compound & space group & case & functional & remark & result \\
\hline
tetragonal VRuPt$_2$ & P4/mmm & - & LDA & - & magnetization M 0.05 μB per atom \\
monoclinic ordered BaSi$_{0.5}$Ge$_{0.5}$Se$_3$ & C2 & - & TM & doubtful & hole effective mass (harmonic mean over directions) 0.603 m_0 \\
Pb2CdS2Se & P3m1 & - & r²SCAN & - & enthalpy of formation -0.68 eV/atom \\
trigonal AlNH$_2$ & P3m1 & in the GaNH$_2$ lattice & r2SCAN+D3(BJ) & - & average nearest-neighbor distance 1.319 Å; average distance from the Al site to its first coordination shell 1.608 Å \\